K$_{3}$NaVBr$_{6}$ (No. 166) / r²SCAN+U+rVV10 / magnetic moment per atom 0.00 μB/atom
PbVTeO$_{6}$ (No. 163) / r2SCAN / magnetic moment per atom 0.00 μB/atom
RbMgNpTe$_{3}$ (No. 63) / r²SCAN+rVV10 / magnetic moment per atom 0.67 μB/atom
BaEuPBr (No. 160) / r²SCAN+rVV10 / magnetic moment per atom 1.75 μB/atom
Fe$_{2}$Pd$_{3}$Pt (No. 63) / r2SCAN / magnetic moment per atom 1.30 μB/atom
Li$_{2}$EuHfF$_{8}$ (No. 82) / r2SCAN / magnetic moment per atom 0.58 μB/atom
Zr$_{2}$VFe$_{3}$ (No. 166) / r2SCAN / magnetic moment per atom 0.65 μB/atom
NpPd$_{2}$Ge$_{2}$ (No. 139) / r2SCAN / magnetic moment per atom 0.00 μB/atom
C$_{16}$H$_{10}$CuN$_{12}$ (No. 2) / r²SCAN+rVV10 / magnetic moment per atom 0.03 μB/atom
TlCoCrSe$_{3}$ (No. 11) / r2SCAN / magnetic moment per atom 0.00 μB/atom
RbSrNpBr6 (P-31c) / r²SCAN+U / magnetic moment per atom 0.44 μB/atom
Fe6NiGaN2 (Fm-3m) / r2SCAN / magnetic moment per atom 1.54 μB/atom
C$_{22}$H$_{18}$CuN$_{2}$O$_{18}$Yb$_{2}$ (No. 2) / r²SCAN+rVV10 / magnetic moment per atom 0.02 μB/atom
SrLaFe$_{2}$O$_{6}$ (No. 155) / r²SCAN+U / magnetic moment per atom 0.90 μB/atom
Ca$_{2}$FeN$_{2}$ (No. 62) / r2SCAN / magnetic moment per atom 0.00 μB/atom
LiTlMnCl$_{4}$ (No. 11) / r²SCAN+U+rVV10 / magnetic moment per atom 0.00 μB/atom
Ca$_{6}$RhBi$_{2}$ (No. 189) / r²SCAN+rVV10 / magnetic moment per atom 0.20 μB/atom
Tl2AgMnBr6 (C2/m) / r²SCAN+U+rVV10 / magnetic moment per atom 0.40 μB/atom
VPd5P (P4/mmm) / r2SCAN / magnetic moment per atom 0.31 μB/atom
LiCuInF$_{6}$ (No. 102) / r²SCAN+U / magnetic moment per atom 0.00 μB/atom
Be$_{3}$Fe$_{4}$Si$_{3}$O$_{12}$Se (No. 3) / r²SCAN+U / magnetic moment per atom 0.00 μB/atom
C15 PuRh$_{2}$ / r2SCAN / magnetic moment per atom 1.62 μB/atom
Ce$_{2}$AgBr$_{8}$ (No. 12) / r²SCAN+rVV10 / magnetic moment per atom 0.09 μB/atom
TlV(SO$_{4}$)$_{2}$ (No. 148) / r²SCAN+U / magnetic moment per atom 0.17 μB/atom